First-principles data

Calculations on the point defect Mo_Hf in monoclinic HfO2 [P21/c] (charge -1, spin 3/2, about C1 symmetry, nucleus: O with 2 Hf at 2.00 to 2.11 Å and 1 Mo at 2.02 Å, 2.02 Å from the atom with the most spin) with HSE06 yield an atomic p spin population ρp (PAW sphere) of 0.021 electrons.
With ωB97M-V/SMD//B3LYP-D4, we obtain for Si–O bond cleavage in Si(OH)3-OSi(OH)3 (a cluster model of SiO2) by HF2⁻ in aqueous solution (1 further explicit water, etchant at 1 mol/L, associative path) (remark: this method missed its lab check; with so few waters the separated reactants lie too high, so the etchant seems too reactive) a Gibbs free energy barrier at 25 °C (largest rise from the reactants or any preceding minimum) of 37.1 kJ/mol, a log10 of the reaction rate per bond in 1/s from the Eyring equation at 25 °C with 1 M etchant of 6.3 and a log k2 (Eyring, per bond, k2 in M⁻¹ s⁻¹, 25 °C, infinite dilution) of 7.9.
With r2SCAN+rVV10, we obtain for a single Si adatom on Ag(111) (remark: not checked against measurements) an adsorption energy referenced to the isolated gas-phase atom (negative if bound) of -3.266 eV.
Calculations on the dissociation of adsorbed CFO into adsorbed CO and F on Mo(110) with RPBE//rev-vdW-DF2 yield a barrier height from the adsorbed reactant to the transition state of 0.19 eV.
Calculations on randomly distributed O interstitials in cubic Ru-Al compound RuAl [Pm-3m] (N_defects/N_sites = 6.1/100) with PBEsol yield a N(EF) of 0.64 states/(eV atom).
With ωB97M-V//ωB97X-D3(BJ), we obtain for the gas-phase dissociative ionization e⁻ + GaCl2(NMe2) → GaCl2 + NMe2⁺ + 2 e⁻ (remark: not checked against measurements; a ground state's spin is unsure; the ion is taken intact, though it has a lower isomer) an Eth (thermochemical, 0 K) of 11.95 eV.
With RPBE on r2SCAN geometries, we obtain for ruthenium vacancy migration in hexagonal Ru [P63/mmc] (self-diffusion) a diffusion activation energy at the equilibrium vacancy concentration of 4.79 eV.
Calculations on Zn+Si co-substituted AlN in the zinc blende structure (cation site fractions: Zn 25%, Si 25%) (relaxed lattice parameters and positions (zero stress), one Al24Zn12Si12N48 SQS, no configurational averaging) with r2SCAN+rVV10 yield a volume per cation of 20.73 Å³.
With harmonic transition-state theory on rev-vdW-DF2, we obtain for the detachment of one carbon atom from a C4* star to form CCC* and C* on Ir(211) (star-C4: three bare carbon atoms around a fourth) (remark: this method missed its lab check on barriers) a log10 kb (s⁻¹ per site, unit coverages) at 300 °C of -0.8.
Calculations on the splitting of Si(OH)3-OH at its Si-O bond by HF with water as the solvent (1 further explicit water, etchant at 1 mol/L, an alternative to the lowest path found, associative path) with LC-ωPBE-D3(BJ)/SMD//B3LYP-D4 (remark: this method missed its lab check) yield a Gibbs free energy barrier at 25 °C (largest rise from the reactants or any preceding minimum) of 83.6 kJ/mol.
With ωB97M-V//r2SCAN+rVV10, we obtain for the reaction N-H* + HfCp(NMe2)3 → N-Hf(C5H5)(NMe2)2* + HNMe2 (HfCp(NMe2)3 = (cyclopentadienyl)tris(dimethylamido)hafnium) at a full inhibitor layer of CF3COOH (bound by CF3COOH + NH2* → C2O2F3* + NH3; 3.4 per nm²) on amorphous Si3N4 surface with 4.3 NH2 nm⁻² and 4.3 NH nm⁻² (1.16 nm² supercell) (remark: not checked against measurements; its edge-sharing tetrahedra may be unusually reactive; one patch of a glass that a learned potential made; the slab has a lower form) a reaction energy including product desorption, relative to the separated reactants of 0.29 eV.
With r²SCAN, we obtain for GaN (P63mc) at a doping level of 2.7×10²¹ cm⁻³ (6.25% substitution of N by O) (periodic neutral impurities, r2SCAN lattice of the undoped host, spin-orbit coupling neglected) (remark: not checked against measurements) a band velocity at EF normalised to the undoped value after correction for band folding by the dopant array of 1.04, a spectral weight retained by the unfolded band at EF of 81 %, an oxygen admixture in the band at the Fermi energy of 9.0 % and a projected weight of the undoped band on the atom to be replaced, at the Fermi surface of 4.1 %.